Simulation summary

## triclinic V₂O₃F₃ in #1
r2SCAN+U results
DOS effective mass m_d* of the conduction band: 4.0 m_0
effective density of states in the conduction band at room temperature: 2e+20 per cm³
separation between the lowest conduction band and the next one of the same spin: 0.23 eV
effective mass of a hole (m*_h): 5.4 m_0
hole DOS effective mass: 16 m_0
valence band effective density of states N_v at room temperature: 1.6e+21 per cm³

## monoclinic Zn₆AuAg₃ in #11
DFT (r2SCAN) results
nearest-neighbour bond length d(Ag–Zn): 2.70 Å
nearest-neighbour bond length d(Au–Zn): 2.70 Å
smallest zinc–zinc separation d_min: 2.72 Å

## tetragonal AlCu₂Ti₃ in #123
DFT (r2SCAN) results
elastic stiffness C11: 208 GPa
elastic stiffness C12: 61.3 GPa
elastic stiffness C13: 107 GPa
elastic stiffness C33: 187 GPa
elastic stiffness C44: 98.2 GPa
elastic stiffness C66: 45.3 GPa

## CeU2O6 in Immm
r2SCAN+U results
absorptive part of the interband relative permittivity at 3 eV: 0.45
absorptive part of the interband relative permittivity at 5 eV: 3.8

## cubic MoUBa₂O₆ in #225
r2SCAN+U results
maximum local spin magnetic moment μ_spin within a sphere: 1.68 μ_B

## monoclinic Ac₂YCs₃O₆ in #12
r2SCAN+SOC results
hole-band spin splitting: 0.00 meV
coefficient α of the SOC-induced valence-band spin splitting: 0.00 eV Å
spin-splitting energy ΔE (CB): 0.00 meV
SOC-induced spin-splitting parameter α (conduction band): 0.00 eV Å

## Cu2CoFe3(PO4)6 in P1
r2SCAN+U results
net magnetization: 0.19 T
spin polarization at the Fermi level: 85 %

## orthorhombic TiCs₂S₃ in #63
r2SCAN+rVV10 results
absolute value of the nuclear quadrupole coupling constant of titanium: 7.55 MHz
max. NQR freq. (Ti): 1.46 MHz